DFT results

Formula & Symmetry & System & Method & Remark & γ$_{surf}$ [J/m^2] & measured \\
\hline
Cd$_{5}$SeS$_{4}$ & R3m, no. 160 & (11$\bar{2}$3) surface & r2SCAN+rVV10 & - & 0.66 & - \\
ZrGe$_{2}$O$_{6}$ & Pbcn, no. 60 & (311) surface & r2SCAN+rVV10 & may be polar & 1.81 & - \\
Sc$_{2}$Zn$_{2}$In & P4/mbm, no. 127 & (310) surface & r2SCAN & - & 1.36 & - \\
face-centered cubic Pb & - & (100) surface & r2SCAN+rVV10 & - & 0.48 & Pb (fcc, Fm-3m): mean surface energy = 0.56 J/m² \\
Zr2NiAs2 & P63/mmc & (10-13) surface, no spin & r2SCAN & - & 1.52 & - \\
KHoTe$_{2}$ & R$\bar{3}$m, no. 166 & (10$\bar{1}$1) surface & r2SCAN+rVV10 & - & 0.56 & - \\
TlAg$_{4}$Se$_{3}$ & P4/mmm, no. 123 & (103) surface & r2SCAN & - & 0.26 & - \\
Ba3Sn5 & Cmcm & (100) surface & PBEsol & - & 0.58 & - \\
bilayer ruthenate Ca$_{3}$Ru$_{2}$O$_{7}$ & - & (100) surface & r2SCAN & - & 0.88 & - \\
HgBeS$_{2}$ & I$\bar{4}$2d, no. 122 & (102) surface & r2SCAN & - & 0.41 & - \\
V$_{5}$InC$_{2}$ & Immm, no. 71 & (015) surface & r2SCAN & - & 2.25 & - \\
Hg$_{4}$TeSe$_{3}$ & Pmn2$_{1}$, no. 31 & (110) surface & r2SCAN & perhaps lowered by a distortion & 0.13 & - \\
InNb$_{3}$O$_{9}$ & P2$_{1}$/m, no. 11 & (10$\bar{2}$) surface & r2SCAN & - & 0.79 & - \\
ZnInAsSe & I2$_{1}$2$_{1}$2$_{1}$, no. 24 & (012) surface & r2SCAN & - & 0.52 & - \\
Y$_{7}$Rh$_{2}$Te$_{2}$ & Imm2, no. 44 & (013) surface & r2SCAN & - & 0.87 & - \\
ScAsO$_{3}$ & P2$_{1}$/m, no. 11 & (100) surface & r2SCAN & - & 0.06 & - \\